Calculated properties

Task: estimate the DFT (LDA) result for SnTa6Sb in Pm-3, No. 200 (superlattice, 1/1 stacking).
Answer: E_form -0.1 eV/atom